Calculated properties

aluminium nitride, nearest-neighbor C(N)–S(N) pair, charge +1, spin 1/2, about Cs symmetry, nucleus: Al with 2 N at 1.84 Å, 1 C at 1.94 Å and 1 S at 2.30 Å, 1.94 Å from the atom with the most spin
functional: DD-PBE0 on HSE06 geometries
²⁷Al CQ: 18.8 MHz
Voronoi spin population of the atom: 0.037 electrons